First-principles data

formula	space group	case	method	result
1T-niobium(IV) sulfide	-	-1.5% uniaxial strain parallel to [0001]	HSE06+D3(BJ)	average DOS within approximately ±0.2 eV of the Fermi level 0.464 states/eV per atom; average band velocity magnitude at E_F 6.232 10⁵ m/s
cubic potassium rhenium fluoride (KReF₆)	#225	+2% uniaxial strain parallel to [110]	DFT-PBEsol	mean atomic volume 22.9 Å3/atom
orthorhombic Nb₂Ag intermetallic	#69	-	DFT-r2SCAN	calculated density 9.234 g/cm³; average nearest-neighbor distance 2.776 Å; unit-cell parameter a 3.448 Å; b 4.352 Å; c-axis length 14.08 Å; ⟨d_NN⟩ (Nb site, 14-fold coordination) 3.025 Å
tetragonal Re₃Pt₁₂Cu intermetallic	#123	-	DFT-r2SCAN	average DOS within approximately ±0.4 eV of the Fermi level 1.103 states/eV per atom